{"compound": "LaVO3", "space_group": "Imma", "method": "vdW-DF-C09", "net spin moment [μB/atom]": 0.0}
{"compound": "Al3CuCo3W", "space_group": "P4mm", "method": "MACE-MPA-0 (machine-learned potential)", "volume per atom [Å³ per atom]": 13}
{"compound": "B4 magnesium selenide", "system": "ε_[11-20] = -0.75%, uniaxial", "method": "HSE06", "calculated direct band gap [eV]": 3.666, "reciprocal of the direction-averaged inverse hole effective mass [m₀]": 0.582, "E_strain [meV per atom]": 0.214, "uniaxial normal stress (compression negative) [GPa]": -0.366, "experiment": "unstrained MgSe (zinc blende, F-43m): band gap = 4.05 eV (300 K)"}
{"compound": "CsCrTe2", "space_group": "R3m", "method": "AK13", "net spin moment [μB/atom]": 0.8}